Calculated properties

With harmonic transition-state theory on rev-vdW-DF2, we obtain for the elementary step AlCl₃I* → AlCl₂I* + Cl* on the Al-terminated (110) surface of γ-TiAl (remark: this method missed its lab check on barriers; only an estimate, as no saddle converged) a log10 k_f(200 °C) in s⁻¹ of 5.6, a log10 k_f(300 °C) in s⁻¹ of 6.8, a log10 k_f(400 °C) in s⁻¹ of 7.6 and a log10 of the reverse rate constant in s⁻¹ at 300 °C, per site at unit coverages of 2.3. Calculations on wurtzite-type Al₀.₇₅Sc₀.₂₅N doped with zinc on 4.17% of the cation sites and oxygen on 4.17% of the anion sites (fully relaxed, single Al₃₄Sc₁₂Zn₂N₄₆O₂ SQS) with r2SCAN+rVV10 yield a mass per unit volume of 3.475 g/cm3, an effective frequency of polar phonons polarized perpendicular to c of 611 1/cm and an effective frequency of polar phonons polarised along c of 505 1/cm. With transition-state theory on HSE06-D3(BJ)//r2SCAN+rVV10, we obtain for Mo(CO)6 adsorbed on Si0.5Ge0.5(100)-(2×1), with one H on each dimer atom (1.22 nm² cell) (remark: not checked against measurements; one random arrangement of the alloy) a log10 of the rate coefficient for molecular desorption in s⁻¹ at 150 °C of 11.1, a log10 of the rate coefficient for molecular desorption in s⁻¹ at 250 °C of 12.2 and a log10 of the rate coefficient for molecular desorption in s⁻¹ at 350 °C of 12.9. With r2SCAN+rVV10//rev-vdW-DF2, we obtain for the reaction Rh(CH2CHCHCH2)Cp(g) + 19/2 O2(g) → Rh(s) + 9 CO2(g) + 9/2 H2(g) + H2O(g) (remark: this method missed its lab check, putting depositions too far uphill) a reaction energy from total electronic energies of -38.39 eV, a thermodynamic driving force as ΔG of reaction at 200 °C, each gas at 1 bar of -40.91 eV, a thermodynamic driving force as ΔG of reaction at 300 °C, each gas at 1 bar of -41.33 eV and a thermodynamic driving force as ΔG of reaction at 400 °C, each gas at 1 bar of -41.78 eV. With harmonic transition-state theory on RPBE//rev-vdW-DF2, we obtain for the reaction AlCpI2* → AlI2* + (Cp)* on Al/Co-terminated CoAl(110) (remark: a bond is so stretched that an adsorbate may be little more than its pieces; the barrier may be far too high, as the path may not begin at the reactant's lowest pose; only an estimate, as no saddle converged) a log10 of the reverse rate constant in s⁻¹ at 300 °C, per site at unit coverages of 10.1. With r2SCAN-D4//rev-vdW-DF2, we obtain for the reaction CdI₂(cr) = CdI₂(g) (layered structure, space group P-3m1, 1 formula unit per primitive cell) (remark: the same calculation in rev-vdW-DF2 missed its lab check on differences between like compounds) a static-lattice sublimation energy of 140.8 kJ mol⁻¹, a subl. enthalpy (298 K) of 137.3 kJ mol⁻¹ and a van der Waals (D4) contribution to the static-lattice sublimation energy of 32.8 kJ mol⁻¹. Calculations on a vacancy of Si in Si2N2O [Cmc21] (net spin 0 μB at charge -2 and 1 μB at charge -3, in a metastable form at charge -2) with HSE06 yield a ΔQ (-2/-3) of 6.68 amu^½ Å and a ΔR_max between charge states -2 and -3 of 0.78 Å. With r²SCAN, we obtain for Al substituting for W at the coincidence interface of tetragonal WSi2(110) with Ti-terminated TiN(111) (substituting on the most open W site, one solute atom per 0.71 nm², matched at 4:9 surface cells, rotated by 0.2°, TiN strained by 1.2% and 0.4%) (remark: not checked against measurements; an idealized interface, with no sites tried inside the TiN) an energy of the segregated solute minus that of the solute on a substitutional site in bulk WSi₂ of -2.48 eV. Calculations on the gas-phase DEA reaction BCl₂(NH₃) + e⁻ → BCl(NH₃) + Cl⁻ with ωB97M-V//ωB97X-D3(BJ) (remark: not checked against measurements) yield a reaction threshold energy from thermochemistry at 0 K of 0.65 eV. With LAK on r2SCAN geometries, we obtain for an O atom (bonded to 2 In, 1 Ga and 1 Zn; 3.11 Å from the defect) at an O vacancy holding one H (charge -1; as H on metal; the missing O was bonded to 1 In and 3 Ga; nearest metals Ga at 2.0 Å, Ga at 2.2 Å, Ga at 2.5 Å, In at 2.5 Å and In at 2.9 Å) in InGaZnO₄ (amorphous) (remark: such values missed their lab check; a learned potential made the glass; metals trap two of the electrons, and in HSE06 such forms are almost never as stable as charge +1) a ¹⁷O quadrupolar coupling constant C_Q of 3.00 MHz. Calculations on the elementary step HI* + O* → OH* + I* on CoSi(100) with mixed Co/Si termination with RPBE//rev-vdW-DF2 (remark: not checked against measurements) yield a ΔE of reaction with adsorbates at infinite separation of -1.39 eV. With optB88-vdW//PBE0-D3(BJ), we obtain for the gas-phase reaction W2Br10 → 2 WBr5 (remark: not checked against measurements; spin-orbit coupling is treated only roughly; a ground state's spin is unsure) an enthalpy of dissociation at 298 K of 56.7 kJ mol⁻¹. Calculations on an O atom (bonded to 1 In and 2 Zn; 3.11 Å from the defect) at an O vacancy (charge +2; the missing O was bonded to 1 In and 3 Zn; nearest metals Zn at 2.0 Å, Zn at 2.3 Å, In at 2.6 Å, Zn at 2.7 Å and Zn at 3.3 Å) in amorphous indium-zinc oxide (1:3 In:Zn) with r²SCAN (remark: such values missed their lab check; a learned potential made the glass; the sign means little, as η is near 1) yield a ¹⁷O quadrupolar coupling constant C_Q of 2.89 MHz and a quadrupolar asymmetry parameter η_Q of 0.99. With r2SCAN+rVV10, we obtain for polar orthorhombic (space group No. 29) Hf₀.₅Zr₀.₅O₂ co-substituted with Y (6.25% of cation sites) and Ge (3.12% of cation sites) plus compensating O-site vacancies (1.56% of O sites) (fully relaxed (zero stress), one Zr₁₅Hf₁₄Y₂GeO₆₃ SQS realization, single ferroelectric domain, Voigt axes 1 ∥ long lattice vector and 3 ∥ P counted from fluorite) (remark: not checked against measurements; functionals disagree widely) a piezoelectric modulus d33 of -1.6 pm/V and an effective thin-film piezoelectric constant d33,f, clamped in plane, along c of -3.06 pm/V. With unimolecular rate theory on CCSD(T)//PBE0-D3(BJ), we obtain for gaseous cyclo[CH(CH(CH3)2)CH2CH2CH(CH3)CH2CH2] (10 Pa in a N₂ background of 100 Pa) (remark: the same calculation in ωB97M-V missed its lab check on main-group rates; faster routes may be missing) a log10 of the upper-bound overall first-order rate of one-step unimolecular decomposition in s⁻¹ at 100 °C of -27.7, a log10 of the upper-bound overall first-order rate of one-step unimolecular decomposition in s⁻¹ at 200 °C of -17.3, a log10 of the upper-bound overall first-order rate of one-step unimolecular decomposition in s⁻¹ at 300 °C of -10.5, a log10 of the upper-bound overall first-order rate of one-step unimolecular decomposition in s⁻¹ at 400 °C of -5.7 and a T at which k_uni,max = 0.01 s⁻¹ (upper bound, all one-step unimolecular decomposition channels) of 505 °C. With HSE06, we obtain for monoclinic ZrO₂ (P21/c) containing Mo substituents at 6.25% of cation sites, with charge neutrality kept by cation vacancies at 3.12% of cation sites (fully relaxed, single Zr₂₉Mo₂O₆₄ SQS) an average low-frequency dielectric constant at constant strain of 20.5, a minimum principal static dielectric constant (clamped, constant strain) of 18.2, a middle principal static relative permittivity at fixed strain of 21.3 and a greatest principal value of the static relative permittivity tensor at zero strain change of 22.1. Calculations on the reaction Hf(acac)2* + F* + Sn(acac)2(g) → Hf(acac)3* + SnF(acac)(g) at a top Hf atom (originally bonded to 6 F) on HfF4(100) (1.52 nm² cell) with ωB97M-V//r2SCAN+rVV10 (remark: not checked against measurements; a state may be metastable) yield a reaction energy of the ligand's uptake of 0.18 eV. With r2SCAN+rVV10 on rev-vdW-DF2 geometries, we obtain for an ordered monolayer of the thiol C10H5F17S (R-SH → RS* + ½ H2, R = 1H,1H,2H,2H-perfluorodecyl) on unmodified tantalum (110) (molecular coverage 3.72 nm⁻², 2 per periodic cell) (remark: this kind of calculation missed its lab check; such changes were mostly too negative) a ΔΦ of -0.34 eV. Calculations on Ta(NH₂)F₅* → Ta(HF)(NH)F₄* on the N-terminated ε-TaN(101̄1) surface with optB88-vdW//rev-vdW-DF2 (remark: this method puts whole depositions too far uphill; a bond is so stretched that an adsorbate may be little more than its pieces) yield a ΔE of reaction with adsorbates at infinite separation of 0.63 eV. Calculations on an unsupported 12-cation-layer (011) slab cleaved from ferroelectric o-ZrO₂ (Pca21) (polar axis ∥ c, H₂O adsorbed on both sides (3 per side per 38 Å² cell), the positive side losing 1 H⁺ per cell to the negative side) with r2SCAN+rVV10 (remark: not checked against measurements) yield an interlayer relaxation between cation layers 7 and 8 relative to the bulk (numbered from the positive polar surface) of -0.1 %, an interlayer relaxation between cation layers 8 and 9 relative to the bulk (numbered from the positive polar surface) of 0.1 %, an interlayer relaxation between cation layers 9 and 10 relative to the bulk (numbered from the positive polar surface) of -0.1 %, an interlayer relaxation between cation layers 10 and 11 relative to the bulk (numbered from the positive polar surface) of 0.8 % and an interlayer relaxation between cation layers 11 and 12 relative to the bulk (numbered from the positive polar surface) of -4.1 %. With HSE06 ΔSCF, we obtain for an O atom (bonded to 1 Si at 1.69 Å, 1 Zr at 2.20 Å and 1 Hf at 2.48 Å; 2.0 Å from the defect's centre; 0.1 Å into the amorphous SiO2 from the interface) at an O vacancy (charge +2; 1.8 Å into the orthorhombic Hf0.5Zr0.5O2 from the interface) in a stack of amorphous SiO₂ with an orthorhombic Hf₀.₅Zr₀.₅O₂(100) overlayer (remark: atoms' shifts narrowly missed their lab check; one small model of the interface; the alloy is an ordered stand-in) an O 1s core-level shift relative to the same atom in the defect-free structure of 1.43 eV. With HSE06, we obtain for a non-defective Si–O linkage near the a-SiO₂/a-InGaZnO₄ heterointerface (model 2) (0.8 Å into the amorphous SiO2 from interface 2, total charge 0, reaction: Si-O + H2O → Si-OH + H-O) (remark: one path at one site in one model; an end point may not be fully relaxed; the path dips below its end; not checked against measurements) an energy of the reaction-path end point relative to the neutral site and H₂O at infinite separation of 0.89 eV. Calculations on the reaction HCl(g) → Cl(surface) + 1/2 H2(g) on initially bare TiN(100), after adsorbing 8.4 Cl per nm² (0.71 nm² cell) with RPBE//r2SCAN+rVV10 (remark: not checked against measurements) yield a ΔE_r averaged over coverage from 0 to this value of -0.72 eV. With B2GP-PLYP-D3(BJ)//ωB97X-D3(BJ), we obtain for the gas-phase dissociative electron attachment e⁻ + GeMe4 → GeMe3⁻ + CH3 (remark: not checked against measurements) a reaction threshold energy from thermochemistry at 0 K of 2.24 eV. Calculations on dissociative ionization of gaseous IrCl(OH) by electron impact to give IrCl + OH⁺ + 2 e⁻ with r2SCAN-D4//ωB97X-D3(BJ) (remark: not checked against measurements) yield a reaction threshold energy from thermochemistry at 0 K of 16.98 eV. Calculations on the aqueous cleavage of the Si-O bond of Si(OH)3-OSiH3 (a cluster model of SiO2) by water (4 further explicit waters, in pure water, associative path) with r2SCAN-D4/SMD//B3LYP-D4 (remark: this method missed its lab check) yield a ΔG of the reactant complex vs. separated reactants (25 °C) of 4.4 kJ mol⁻¹, a ΔG‡(TS1) relative to separated reactants (Si–O formation + 2 H transfers, 25 °C) of 68.7 kJ mol⁻¹, a ΔG of the first intermediate (adduct) vs. separated reactants at 25 °C of 66.9 kJ mol⁻¹, a ΔG of the second intermediate vs. separated reactants (adduct, 25 °C) of 69.5 kJ mol⁻¹ and a relative free energy of the product complex (PC) at 25 °C, with the sum of the isolated reactants set to zero of 18.7 kJ mol⁻¹. With HSE06, we obtain for a regular Hf-O bond near the interface of HfO2/nitrided SiO2 on Si(001) (1.1 Å into the amorphous SiO2 from interface 2, the first interface of SiO2 with HfO2, total charge 0, reaction: Hf-O + H2O → Hf-OH + H-O) (remark: one path at one site in one model; the end is hardly a minimum; not checked against measurements) an energy of the reaction-path end point relative to the neutral site and H₂O at infinite separation of 2.02 eV. With r2SCAN+rVV10, we obtain for Ce:Hf₀.₅Zr₀.₅O₂ in the antipolar Pbca phase, 9.38 cation% Ce (fully relaxed, single Zr₁₅Hf₁₄Ce₃O₆₄ SQS) (remark: not checked against measurements) an energy relative to the polar orthorhombic Pca2_1 phase of -10.7 meV per formula unit. Calculations on the gas-phase dissociative ionization e⁻ + SiH3O → Si(O)H2⁺ + H + 2 e⁻ (parent molecule: siloxy radical) with PBE0-D3(BJ)//ωB97X-D3(BJ) (remark: not checked against measurements) yield a reaction threshold energy from thermochemistry at 0 K of 11.73 eV. With r2SCAN-D4//ωB97X-D3(BJ), we obtain for the gas-phase dissociation SeH(vinyl) → Se(vinyl) + H (remark: not checked against measurements) a bond dissociation energy at 0 K of 3.02 eV. Calculations on thermal Ru ALD on the Ru(101̄5) surface with Ru(PhEt)(1,3-CHD) precursor followed by NH₃ co-reactant (doses: 10 Pa for 2 s then 100 Pa for 10 s, with 5 s purges, PhEt: ethylbenzene, chd: 1,3-cyclohexadiene) with a mean-field microkinetic model on rev-vdW-DF2 (worse than guessing on published processes) (remark: this model missed its lab check; every site acts as a step edge in the model; the precursor already loosens a ligand as it lands; the model has no sink for the precursor's carbon, so any that stays limits growth; unlimited, CVD-like growth from an endless supply of gas, with solid C favoured) yield a net Ru loading per cycle at T = 200 °C of 6.8 atoms/nm². With r2SCAN+rVV10, we obtain for the reaction O-H* + Hf(MeCp)2Me(OMe) → O-Hf(MeCp)Me(OMe)* + MeCpH (first ligand exchange) on hydroxylated monoclinic HfO₂(1̄11) with 2.3 terminal and 2.3 bridging OH/nm² (1.31 nm² supercell) (remark: this method missed its lab check on barriers; a higher saddle may lie on the way; crowded by its periodic images) a barrier height referenced to the adsorbed state of 1.24 eV, a TS energy vs. separated reactants of -0.35 eV, a reverse activation energy from the adsorbed products of 1.91 eV and an energetic span of the reaction path, desorption included (largest rise from any state to a later one) of 1.24 eV.